{"formula": "ZrNb2Rh5", "sg": "Pbam", "xc": "r2SCAN", "interband part of Im ε(ω) at a photon energy of 3 eV": 27, "interband part of Im ε(ω) at a photon energy of 5 eV": 13}
{"formula": "TiCo4Rh", "sg": "F-43m", "xc": "r2SCAN", "D(EF) [per eV per atom]": 0.70}
{"formula": "Rb2Sn2BiSb", "sg": "P3m1", "xc": "r2SCAN+rVV10", "mean atomic volume [Å³ per atom]": 39.1}
{"formula": "Cs3CoF5", "sg": "I4/mcm", "xc": "r2SCAN+U", "net magnetization [μB/atom]": 0.33}
{"formula": "Sr2Pd3Sb2As", "sg": "Immm", "xc": "r2SCAN", "L* value": 70, "CIELAB a*": 1, "CIELAB yellow-blue coordinate b*": 0.00, "C* value in CIELAB color space": 1}
{"formula": "Sr2IrPd3Ge4", "sg": "P-4m2", "xc": "r2SCAN", "R at λ = 450 nm [%]": 49, "R at λ = 550 nm [%]": 61, "R at λ = 633 nm [%]": 65, "R at λ = 650 nm [%]": 65}
{"formula": "LaMg2Au4Zn", "sg": "R-3m", "xc": "r2SCAN", "remark": "metallic, and in good metals electrons carry most of the heat", "Pugh ratio (K/G)": 3.57, "longitudinal sound velocity [km s⁻¹]": 3.33, "transverse speed of sound [km s⁻¹]": 1.50, "Debye velocity [km s⁻¹]": 1.69, "Debye temperature θD [K]": 185, "minimum phonon thermal conductivity [W/m·K]": 0.48}
{"formula": "Ir3Ge4", "sg": "C2/m", "xc": "r2SCAN", "formation energy per atom [eV atom⁻¹]": -0.29}
{"formula": "C14H13CuN3OS", "sg": "P-1", "xc": "r2SCAN+rVV10", "energy above the convex hull [meV atom⁻¹]": 199, "E_coh [eV atom⁻¹]": 5.00, "D_calc [g/cm3]": 1.72}
{"formula": "LaRuSi", "sg": "P4/nmm", "xc": "r2SCAN", "R at λ = 450 nm [%]": 41, "R at λ = 550 nm [%]": 48, "R at λ = 633 nm [%]": 45, "R at λ = 650 nm [%]": 44}
{"formula": "FeRhAs6", "sg": "C2/m", "xc": "r2SCAN", "⟨q_Bader⟩(Fe) [e]": 0.40, "⟨q_Bader⟩(Rh) [e]": -0.14, "⟨q_Bader⟩(As) [e]": -0.04}
{"formula": "Hf3Zr3CuSb2", "sg": "P-62m", "case": "121Sb Mössbauer spectrum", "xc": "r2SCAN", "isomer shift (IS) at the Sb site relative to InSb [mm/s]": 2.27, "Sb quadrupole coupling constant [mm/s]": -1.12, "Vzz at the Sb nucleus [×10²¹ V/m²]": 2.55, "EFG asymmetry (Sb)": 0.00}